| Formula | Symmetry | Case | Functional | Remark | Result |
|---|---|---|---|---|---|
| zirconium titanium oxide ZrTi$_{3}$O$_{8}$ | No. 21 | +1% uniaxial strain parallel to [010] | GFN1-xTB (tight binding) | doubtful | electron effective mass 1.26 electron masses |
| indium gallium aluminum phosphide In$_{2}$GaAl$_{2}$P$_{5}$ | No. 160 | +1% isotropic strain within the (10$\bar{1}$0) plane | PET-MAD-S 1.6+D3(BJ) (machine-learned potential) | - | volume 22.5 Å³ per atom |